Simulation summary

At the r²SCAN+D3(BJ)-ATM level, a 2D sheet of SnPtS₂Se₂ (remark: doubtful) shows an IP of 5.72 eV. At the LDA level, a (100)-oriented surface of NbAs₂ [#12] (16.3 Å thick) (remark: doubtful: it includes the strain energy of another functional's geometry) shows a specific surface energy of 1.78 J/m2.